Computed values

single N adsorbate per surface cell on the (110) surface of CsCl-type NiAl (slab supercell with a 93 Å² surface area per side) was studied in PBEsol + Boltzmann transport (remark: the same calculation in r2SCAN missed its lab check on pure metals), where its diffuseness 1 - p of electron scattering (share of drift momentum lost, 0 if specular) equals 0.557, its added resistivity times thickness per surface of a thick film (averaged over current directions) equals 7.67 μΩ cm nm, its added resistivity times thickness per surface of a thick film (current along [001]) equals 4.14 μΩ cm nm, its added resistivity times thickness per surface of a thick film (current along [1-10]) equals 11.26 μΩ cm nm, its diffuse-scattering cross-section per defect equals 33.9 Å² and its rise in resistivity times thickness over the clean surface's, scaled to one defect per nm² equals 4.67 μΩ cm nm. fluorite AuAl2(110) with a flat, clean surface ((1×1) surface cell) was studied in PBEsol with spin–orbit coupling + Boltzmann transport (remark: the same calculation in r2SCAN missed its lab check on pure metals; the bare face reconstructs in a wider cell), where its diffuseness 1 - p of electron scattering (share of drift momentum lost, 0 if specular) equals 0.225, its added resistivity times thickness per surface of a thick film (averaged over current directions) equals 4.49 μΩ cm nm, its added resistivity times thickness per surface of a thick film (current along [1-10]) equals 2.23 μΩ cm nm, its added resistivity times thickness per surface of a thick film (current along [001]) equals 6.72 μΩ cm nm, its diffuseness 1 - p of electron scattering (share of drift momentum lost, 0 if specular) (before relaxation) equals 0.224 and its added resistivity times thickness per surface of a thick film (if it were fully diffuse) equals 19.94 μΩ cm nm. Within r2SCAN + Boltzmann transport, MnP-type NiSi(010) under a thin melt-quenched Si3N4 layer (layer of 49 atoms per nm², mean of 2 samples, 114 Å² surface cell) (remark: this method missed its lab check on pure metals; a learned potential made the layer) is found to have a diffuseness 1 - p of electron scattering (share of drift momentum lost, 0 if specular) of 0.891, an added resistivity times thickness per surface of a thick film (averaged over current directions) of 19.33 μΩ cm nm, an added resistivity times thickness per surface of a thick film (current along [100]) of 14.88 μΩ cm nm and an added resistivity times thickness per surface of a thick film (current along [001]) of 23.77 μΩ cm nm. fcc Rh(111) with a flat, clean surface (100 Å² surface cell) was studied in PBEsol + Boltzmann transport (remark: the same calculation in r2SCAN missed its lab check), where its diffuseness 1 - p of electron scattering (share of drift momentum lost, 0 if specular) equals 0.623, its added resistivity times thickness per surface of a thick film equals 3.25 μΩ cm nm, its diffuseness 1 - p of electron scattering (share of drift momentum lost, 0 if specular) (before relaxation) equals 0.623 and its added resistivity times thickness per surface of a thick film (if it were fully diffuse) equals 5.22 μΩ cm nm. Within r2SCAN + Boltzmann transport, fcc Al(111) under a thin melt-quenched Ta layer (layer of 29 atoms per nm², mean of 2 samples, 111 Å² surface cell) (remark: this method missed its lab check; a learned potential made the layer; so thin a layer can crystallize, which makes the result depend on the cell) is found to have a diffuseness 1 - p of electron scattering (share of drift momentum lost, 0 if specular) of 0.951 and an added resistivity times thickness per surface of a thick film of 9.01 μΩ cm nm. Cl-adsorbed bcc W(110), 1 Cl atom per simulation cell (slab supercell with a 114 Å² surface area per side) was studied in PBEsol with spin–orbit coupling + Boltzmann transport (remark: the same calculation in r2SCAN missed its lab check), where its diffuseness 1 - p of electron scattering (share of drift momentum lost, 0 if specular) equals 0.205, its added resistivity times thickness per surface of a thick film (averaged over current directions) equals 3.24 μΩ cm nm, its added resistivity times thickness per surface of a thick film (current along [001]) equals 2.96 μΩ cm nm, its added resistivity times thickness per surface of a thick film (current along [1-10]) equals 3.53 μΩ cm nm, its diffuse-scattering cross-section per defect equals 15.7 Å² and its rise in resistivity times thickness over the clean surface's, scaled to one defect per nm² equals 2.48 μΩ cm nm. L10 TiAl(111) with one adsorbed C atom per cell (slab supercell with a 111 Å² surface area per side) was studied in LAK + Boltzmann transport (remark: the same calculation in r2SCAN missed its lab check on pure metals), where its diffuseness 1 - p of electron scattering (share of drift momentum lost, 0 if specular) equals 0.914, its added resistivity times thickness per surface of a thick film (averaged over current directions) equals 16.66 μΩ cm nm, its added resistivity times thickness per surface of a thick film (current along [1-10]) equals 13.09 μΩ cm nm, its added resistivity times thickness per surface of a thick film (current along [11-2]) equals 20.22 μΩ cm nm, its diffuse-scattering cross-section per defect equals 11.8 Å² and its rise in resistivity times thickness over the clean surface's, scaled to one defect per nm² equals 2.16 μΩ cm nm. Within PBEsol + Boltzmann transport, MnP-type PdSi(010) roughened by a half-monolayer strip of its own atoms between two straight steps (steps spaced roughly 12.3 Å apart, supercell area A = 137 Å²) (remark: the same calculation in r2SCAN missed its lab check on pure metals) is found to have a diffuseness 1 - p of electron scattering (share of drift momentum lost, 0 if specular) of 0.765, an added resistivity times thickness per surface of a thick film (averaged over current directions) of 17.89 μΩ cm nm, an added resistivity times thickness per surface of a thick film (current along [100], parallel to the steps) of 10.21 μΩ cm nm and an added resistivity times thickness per surface of a thick film (current along [001], across the steps) of 25.43 μΩ cm nm. Si-terminated fluorite CoSi2(111) with one adsorbed Co atom per cell (cut with its top layer 0.77 Å above the next (Co) layer, 147 Å² surface cell) was studied in r2SCAN + Boltzmann transport (remark: this method missed its lab check on pure metals; a lower electronic state was found but not used), where its diffuseness 1 - p of electron scattering (share of drift momentum lost, 0 if specular) equals 0.638, its added resistivity times thickness per surface of a thick film equals 12.04 μΩ cm nm, its diffuse-scattering cross-section per defect equals 47.6 Å² and its rise in resistivity times thickness over the clean surface's, scaled to one defect per nm² equals 8.98 μΩ cm nm. Within PBEsol + Boltzmann transport, hcp Ru(0001) roughened by 0.25 monolayer of its own atoms on random lattice sites (sample-averaged (N = 2), 101 Å² surface area per cell) (remark: the same calculation in r2SCAN missed its lab check) is found to have a diffuseness 1 - p of electron scattering (share of drift momentum lost, 0 if specular) of 0.709 and an added resistivity times thickness per surface of a thick film of 5.10 μΩ cm nm. L12 Ni3Si(111) with a flat, clean surface (primitive surface cell) was studied in PBEsol + Boltzmann transport (remark: the same calculation in r2SCAN missed its lab check on pure metals), where its diffuseness 1 - p of electron scattering (share of drift momentum lost, 0 if specular) equals 0.615, its added resistivity times thickness per surface of a thick film equals 34.27 μΩ cm nm, its diffuseness 1 - p of electron scattering (share of drift momentum lost, 0 if specular) (before relaxation) equals 0.619 and its added resistivity times thickness per surface of a thick film (if it were fully diffuse) equals 55.69 μΩ cm nm. Cu-terminated θ-CuAl2(100) with a flat, clean surface (primitive surface cell) was studied in LAK + Boltzmann transport (remark: the same calculation in r2SCAN missed its lab check on pure metals), where its diffuseness 1 - p of electron scattering (share of drift momentum lost, 0 if specular) equals 0.432, its added resistivity times thickness per surface of a thick film (averaged over current directions) equals 6.43 μΩ cm nm, its added resistivity times thickness per surface of a thick film (current along [001]) equals 5.70 μΩ cm nm, its added resistivity times thickness per surface of a thick film (current along [010]) equals 7.16 μΩ cm nm, its diffuseness 1 - p of electron scattering (share of drift momentum lost, 0 if specular) (before relaxation) equals 0.367 and its added resistivity times thickness per surface of a thick film (if it were fully diffuse) equals 14.87 μΩ cm nm. Within PBEsol + Boltzmann transport, Ta-adsorbed bcc Mo(110), 1 Ta atom per simulation cell (slab supercell with a 112 Å² surface area per side) (remark: the same calculation in r2SCAN missed its lab check) is found to have a diffuseness 1 - p of electron scattering (share of drift momentum lost, 0 if specular) of 0.433, an added resistivity times thickness per surface of a thick film (averaged over current directions) of 4.44 μΩ cm nm, an added resistivity times thickness per surface of a thick film (current along [001]) of 5.10 μΩ cm nm, an added resistivity times thickness per surface of a thick film (current along [1-10]) of 3.77 μΩ cm nm, a diffuse-scattering cross-section per defect of 36.5 Å² and a rise in resistivity times thickness over the clean surface's, scaled to one defect per nm² of 3.74 μΩ cm nm. fcc-Cu(110) with post-deposition-annealed N, 7.4 atoms/nm² placed at random (sample-averaged (N = 2), 108 Å² surface area per cell) was studied in r2SCAN + Boltzmann transport (remark: this method missed its lab check), where its diffuseness 1 - p of electron scattering (share of drift momentum lost, 0 if specular) equals 0.852, its added resistivity times thickness per surface of a thick film (averaged over current directions) equals 11.21 μΩ cm nm, its added resistivity times thickness per surface of a thick film (current along [1-10]) equals 11.96 μΩ cm nm and its added resistivity times thickness per surface of a thick film (current along [001]) equals 10.45 μΩ cm nm. Within PBEsol + Boltzmann transport, Al/Cu-terminated Pmmn Cu3Al(010) with a flat, clean surface (primitive surface cell, with the a axis shorter than b) (remark: the same calculation in r2SCAN missed its lab check on pure metals) is found to have a diffuseness 1 - p of electron scattering (share of drift momentum lost, 0 if specular) of 0.165, an added resistivity times thickness per surface of a thick film (averaged over current directions) of 2.29 μΩ cm nm, an added resistivity times thickness per surface of a thick film (current along [100]) of 1.31 μΩ cm nm, an added resistivity times thickness per surface of a thick film (current along [001]) of 3.27 μΩ cm nm, a diffuseness 1 - p of electron scattering (share of drift momentum lost, 0 if specular) (before relaxation) of 0.168 and an added resistivity times thickness per surface of a thick film (if it were fully diffuse) of 13.85 μΩ cm nm. Al-terminated C2/m CuAl(001) with one adsorbed N atom per cell (cut with its top layer 0.22 Å above the next (Al) layer, termination variant 1, 146 Å² surface cell, cell with β = 125°) was studied in r2SCAN + Boltzmann transport (remark: this method missed its lab check on pure metals; the bare face reconstructs in this cell), where its diffuseness 1 - p of electron scattering (share of drift momentum lost, 0 if specular) equals 0.740, its added resistivity times thickness per surface of a thick film (averaged over current directions) equals 17.35 μΩ cm nm, its added resistivity times thickness per surface of a thick film (current along [010]) equals 12.33 μΩ cm nm, its added resistivity times thickness per surface of a thick film (current along [100]) equals 22.36 μΩ cm nm, its diffuse-scattering cross-section per defect equals 25.2 Å² and its rise in resistivity times thickness over the clean surface's, scaled to one defect per nm² equals 5.90 μΩ cm nm.